Crystal & Symmetry & Case & Theory & Remark & Result \\
\hline
γ-InSe & R3m & interstitial cobalt (Co(i)) & HSE06 hybrid DFT & a lower state may be missing; a charge may not be stable; a further charge may be stable; this method missed its lab check & upper limit of the stable charge-state range 2 e \\
rhombohedral perovskite LaAlO3 & - & substitutional bismuth on the lanthanum site (Bi(La)) & r2SCAN with HSE06 band edges & a further charge may be stable & upper limit of the stable charge-state range 0.00 e \\
stibnite Sb2S3 & Pnma & substitutional phosphorus on the antimony site (P(Sb)), Wyckoff position 4c, coordinated by 6 S at an average distance of 2.84 Å & DD-RSH-CAM & a lower state may be missing & upper limit of the stable charge-state range 2 e \\
MgZn3Se4 & P-43m & interstitial carbon (C(i)), alloy with an ordered atomic arrangement & DD-RSH-CAM & a lower state may be missing; a charge may not be stable; the guest may have taken a host atom's site; this method missed its lab check & upper limit of the stable charge-state range 4 e \\
luzonite Ga3AlAs4 & P-43m & Ni on Ga's site, an ordered alloy & HSE06 hybrid DFT & this method missed its lab check & upper limit of the stable charge-state range 0.00 e \\
cadmoselite (CdSe) & - & interstitial platinum (Pt(i)) & r2SCAN+rVV10 with HSE06 band edges & a lower state may be missing; a further charge may be stable; a charge may not be stable & upper limit of the stable charge-state range 2 e \\
InAl3As4 & P-43m & substitutional iridium on the indium site (Ir(In)), alloy with an ordered atomic arrangement & r2SCAN with HSE06 band edges & - & upper limit of the stable charge-state range 2 e; q_min (lowest stable charge state) -1 e \\
MgZnSe2 & P-4m2 & Na on Mg's site, an ordered alloy & r2SCAN+rVV10 with HSE06 band edges & this method missed its lab check & upper limit of the stable charge-state range 1 e; q_min (lowest stable charge state) -1 e \\
Al7BN8 & Cm & substitutional vanadium on the boron site, alloy with an ordered atomic arrangement & HSE06 hybrid DFT & this method missed its lab check & upper limit of the stable charge-state range 2 e; q_min (lowest stable charge state) -1 e \\
YAG (Y3Al5O12) & Ia-3d & Se on O's site & r2SCAN with HSE06 band edges & a further charge may be stable; the carriers may be the host's own; a charge may not be stable & upper limit of the stable charge-state range 6 e \\
OH on Se's site in free-standing monolayer GeSe (puckered) & - & - & HSE06 hybrid DFT & - & largest stable q (signed) 1 e; q_min (stable charge states) -1 e \\
Al4Sb3As & P-43m & Rh on Al's site, an ordered alloy & DD-RSH-CAM & a lower state may be missing & upper limit of the stable charge-state range 1 e \\